Sn2RhLa2 in C2/m, No. 12; r2SCAN; mean Bader charge (La) 1.46 e; mean Bader charge (Rh) -1.19 e; mean Bader charge (Sn) -0.87 e
Zr3P in Pnma, No. 62; r2SCAN; mean Bader charge (Zr) 0.70 e; mean Bader charge (P) -2.10 e
Pd2CuAg6 in C2/m; r2SCAN; mean Bader charge (Pd) -0.17 e; mean Bader charge (Cu) 0.15 e; mean Bader charge (Ag) 0.03 e
gamma-FeO2H in Cmc21, No. 36; r2SCAN+U+rVV10; mean Bader charge (Fe) 1.94 e; mean Bader charge (O) -1.29 e; mean Bader charge (H) 0.64 e